* C14H8Se2 (P2_1/c, #14): r2SCAN+D3(BJ) heat of formation 0.0 eV per atom
* MnPt7 (I4/mmm), +1.5% uniaxial strain along [110]: N12 magnetization M 0.6 μB/atom
* Ge5Se3Te2 (R-3m, #166): GGA-PBEsol cell volume per atom 23 A^3/atom
* Mg2CdZn4O7 (R3m), -3% uniaxial strain along [0001]: GGA-PBEsol hole effective mass (harmonic mean over directions) 0.542 m0, E_strain 6.121 meV atom⁻¹, uniaxial stress (tension positive) -4.970 GPa
* Co3Ni4 intermetallic (C2/m, #12): PET-OMat-S (machine-learned potential) (remark: without LO-TO splitting) maximum zone-center phonon frequency (no LO-TO splitting) 260 cm^-1
* HfZrSnSe6 (hafnium zirconium tin selenide) (P3m1, #156), at 0.5 GPa: GGA-PBEsol lattice constant a 4.696 Å, length of lattice vector c 11.39 Å, density 6.583 g/cm3, avg. NN distance rNN 2.721 Å, shortest Zr–X distance (X in the first shell) 2.613 Å, longest Zr bond length in the first coordination shell 2.882 Å
* NaHgSe (C2/m): HSE (remark: doubtful: it relaxed to a cell whose proportions differ from the given one's by over 8%) heat of formation -0.7 eV per atom
* C4H10O (P1, #1), at 3 GPa: HSE06+D3(BJ) computed bandgap energy 8.0 eV